First-principles data

| crystal | space group | functional | remark | highest optical phonon frequency at Γ [cm-1] |
|---|---|---|---|---|
| Sr2CaSe3 | P-3m1 | MACE-MPA-0 (machine-learned potential) | without LO-TO splitting | 225 |